Simulation summary

HSE06-D3(BJ)//r2SCAN+rVV10 predicts that the reaction C5HF6O2* + H2 → Hhfac + H* at a full inhibitor layer of hexafluoroacetylacetone (enol) (bound by Hhfac + NH2* → C5HO2F6* + NH3; 1.7 per nm²) on amorphous Si3N4 with 4.3 NH2 and 4.3 NH per nm² (1.16 nm² cell) (remark: r2SCAN+rVV10 missed its lab check on layers' densities and losses; its edge-sharing tetrahedra may be unusually reactive; one patch of a glass that a learned potential made; the slab has a lower form) has an activation energy E_a referenced to the adsorbed state of 2.06 eV, an E_TS − E(separated reactants) of 1.99 eV, a final-state energy with products adsorbed, relative to reactants at infinite separation of 0.44 eV, a net reaction energy with reactants and products at infinite separation of 1.07 eV and a desorption energy of the gaseous by-product of 0.63 eV.

rev-vdW-DF2//r2SCAN+rVV10 predicts that the etch step (*O)3SiCl + H2O(g) → (*O)3Si(OH) + HCl(g) (H2O replacing Cl) on (101) surface of α-cristobalite SiO2 with 4.9 Cl/nm² (1.63 nm² cell) (remark: r2SCAN+rVV10 missed its lab check on barriers; a higher saddle may lie on the way) has an activation energy E_a, referenced to the adsorbed state of 0.80 eV, a transition-state energy vs. reactants at infinite separation of 0.60 eV, an E_a,rev (from the adsorbed products) of 1.00 eV and an overall barrier height with desorption, max(E_j − E_i) for state j after state i of 0.80 eV.

HSE06-D3(BJ)//r2SCAN+rVV10 predicts that the reaction PHC(CH3)3* → PC(CH3)3* + H* (decomposition of an adsorbed fragment; the group's H moves to a surface Ge atom that is three or more bonds from its site, and its P atom bonds to a surface Ge atom that is two bonds from its site) at the two atoms of one dimer (Ge-PHC(CH3)3 and Ge-H) on otherwise clean Si(001)-(2×1) with a Ge top layer (2.36 nm² cell) (remark: r2SCAN+rVV10 missed its lab check on barriers) has an activation barrier of 1.47 eV and a reverse reaction barrier of 1.21 eV.

rev-vdW-DF2//r2SCAN+rVV10 gives the reaction MoCl4* + H2 → MoHCl3* + HCl on Si(100)-(2×1), with one H on each dimer atom, carrying the product of Si-H* + MoCl5 → Si-MoCl4* + HCl (1.18 nm² cell) (remark: not checked against measurements) an activation energy E_a referenced to the adsorbed state of 0.89 eV, an E_TS − E(separated reactants) of 0.85 eV, a final-state energy with products adsorbed, relative to reactants at infinite separation of 0.79 eV, a net reaction energy with reactants and products at infinite separation of 0.99 eV and a desorption energy of the gaseous by-product of 0.20 eV.

optB88-vdW//r2SCAN+rVV10 gives the reaction O-H* + Mo(NtBu)2(NMe2)2 → O-Mo(NtBu)2(NMe2)* + HNMe2 (Mo(NtBu)2(NMe2)2 = bis(tert-butylimido)bis(dimethylamido)molybdenum) at a full inhibitor layer of aniline (bound by aniline + OH* → C6H6N* + H2O; 4.5 per nm²), less one molecule per cell, on amorphous Al2O3 surface bearing 7.2 OH groups per nm² (1.11 nm² cell) (remark: not checked against measurements; crowded by its periodic images; from a constrained structure, not a true saddle; one patch of a glass that a learned potential made; the slab has a lower form) an activation energy E_a referenced to the adsorbed state of 6.18 eV.

HSE06-D3(BJ)//r2SCAN+rVV10 predicts that the reaction Ga(CH3)2* → GaCH3* + CH3* (decomposition of an adsorbed fragment; the group's CH3 moves to a surface Ga atom that is three or more bonds from its site, and its Ga atom bonds to a surface N atom that is two bonds from its site) at two bonded surface atoms (Ga-H and N-Ga(CH3)2) on otherwise bare GaN(10-10) (1.32 nm² cell) (remark: r2SCAN+rVV10 missed its lab check on barriers) has an activation barrier of 0.19 eV and a reverse reaction barrier of 0.36 eV.

HSE06-D3(BJ)//r2SCAN+rVV10 gives the reaction O-H* + Hf(OtBu)4 → O-Hf(OtBu)3* + tBuOH (Hf(OtBu)4 = tetrakis(tert-butoxo)hafnium) at a full inhibitor layer of trimethoxy(propyl)silane (bound by Si(nPr)(OMe)3 + H* → SiC5H13O2* + CH4O; 2.5 per nm²) on amorphous HfO2 surface bearing 6.7 OH groups per nm² (1.19 nm² cell) (remark: not checked against measurements; crowded by its periodic images; from a constrained structure, not a true saddle; one patch of a glass that a learned potential made) an activation energy E_a referenced to the adsorbed state of 4.65 eV.